compound  space group  case  functional  remark  result
Ti2N2O  Cmc21  -  r²SCAN  -  volume 16 Å³ per atom
ordered AgIn0.5Ga0.5F3  C2/m  -  GGA-PBEsol  doubtful: two programs disagree under PBEsol  calculated Eg^dir 0.567 eV
ordered Ba0.5Sr0.5PdP  P-3m1  -  r²SCAN  doubtful: two programs disagree under PBEsol  product of resistivity and electron mean free path along the c direction 193.9 10⁻¹⁶ Ω m²
PbHg3S3Te  Pmn2_1  -  r²SCAN  -  volume 28 Å³ per atom
ordered In0.6Al0.4As0.8Sb0.2  R3m  -  GGA-PBEsol  without LO-TO splitting  highest phonon wavenumber at q = 0 (without LO–TO splitting) 350 cm⁻¹
Pd2Ga2Ge  P-3m1  -  r²SCAN  -  volume 17 Å³ per atom
TaLuS4  C2/c  -  HSE06  -  shortest Lu nearest-neighbour distance 2.681 Å; maximum first-shell bond length around lutetium 2.869 Å
GaAl2Ni2V  I4/mmm  -  GGA-PBEsol  -  longitudinal wave speed cL in a polycrystal 6.343 km s⁻¹; S-wave velocity of the polycrystalline material 3.283 km s⁻¹; Debye characteristic temperature from elastic data 472.8 K
ZnCu2SiSe2Te2  Fmm2  -  mTASK  -  calculated VBM–CBM gap 0.9 eV
ordered MgS0.5Se0.5  R-3m  -  r2SCAN-L  -  volume 19 Å³ per atom
Nb2Zr2CN  P2/m  -  r2SCAN+D3(BJ)  -  ΔHf -1.0 eV per atom
Ga3Al2PAs4  R3m  -  GGA-PBEsol  -  harmonic average of the effective mass of holes over crystal directions 0.155 m_0
AgZnSn  F-43m  -  SCAN+rVV10  -  ΔHf 0.1 eV per atom
InAgSb  Ima2  -  r2SCAN-L  doubtful: the k-mesh, or the interpolation on it, may be too coarse  near-Fermi-level density of states (DOS, window half-width ≈ 0.4 eV) 0.421 states/eV per atom
MoTi5  Cmmm  -  r²SCAN  without LO-TO splitting  highest phonon wavenumber at q = 0 (without LO–TO splitting) 258 cm⁻¹
stannite-type SnZnCu2S4  -  +2.25% uniaxial strain along [100], other dimensions held  r2SCANh  -  calculated Eg^dir 0.974 eV; E(ε) − E(0) 3.168 meV per atom; longitudinal stress in uniaxial tension (+) or compression (−) 2.255 GPa
HgNaCsSe2  I-4m2  -  WC  without LO-TO splitting  highest phonon wavenumber at q = 0 (without LO–TO splitting) 228 cm⁻¹
SbS2  C2/m  -  rVV10  -  volume 24 Å³ per atom
ZnBeTe2  Pmc2_1  -  HSE06  -  calculated VBM–CBM gap 2.4 eV
AuMgBa  P4/nmm  -  GGA-PBEsol  -  near-Fermi-level density of states (DOS, window half-width ≈ 0.2 eV) 0.728 states/eV per atom; Hill shear modulus 10.82 GPa; modulus of elasticity (Hill average) 28.46 GPa; stiffness matrix element C11 53.00 GPa; stiffness matrix element C12 25.89 GPa; stiffness matrix element C13 22.06 GPa
GaIn2Ru6Nb3  Immm  -  optPBE-vdW  -  volume 16 Å³ per atom
SnPdCu2  P4/mmm  -  PET-OMAD-S (machine-learned potential)  -  S-wave velocity of the polycrystalline material 1.844 km s⁻¹; Debye characteristic temperature from elastic data 254.5 K
orthorhombic TaLaO4  -  +2% uniaxial strain along [010], other dimensions held  rev-vdW-DF2  -  E(ε) − E(0) 2.819 meV per atom; longitudinal stress in uniaxial tension (+) or compression (−) 3.028 GPa
ordered In0.4Sc0.6N  R3m  -  MACE-MPA-0 (machine-learned potential)  -  stiffness matrix element C44 34.48 GPa; ν (Hill average) 0.347; longitudinal wave speed cL in a polycrystal 6.143 km s⁻¹; S-wave velocity of the polycrystalline material 2.973 km s⁻¹; Debye characteristic temperature from elastic data 401.0 K